{"compound": "LaPtAlO6", "space_group": "P312", "method": "MS2", "remark": "doubtful: it includes the strain energy of another functional's geometry", "formation energy [eV per atom]": -2.08}
{"compound": "TaNbPd6", "space_group": "P-6m2", "system": "-1% biaxial strain in the (11-20) plane", "method": "DFT (r2SCAN)", "lattice constant a [Å]": 5.477, "lattice constant c [Å]": 4.601, "density [g/cm³]": 12.56, "mean distance to the nearest neighbour [Å]": 2.723, "shortest distance from Pd to its first shell of neighbours [Å]": 2.718, "longest distance from Pd to its first shell of neighbours [Å]": 2.808}
{"compound": "C12H10Cl2HgN2O4", "space_group": "P-1", "method": "HSE12", "calculated smallest direct gap [eV]": 3.860}
{"compound": "Ti₃NbC₂N₂", "space_group": "R3̄m, no. 166", "system": "lattice parameters set to Zr₃NbC₂N₂ values", "method": "DFT (PBEsol)", "density of states within about 0.2 eV of the Fermi level [states/eV per atom]": 0.471}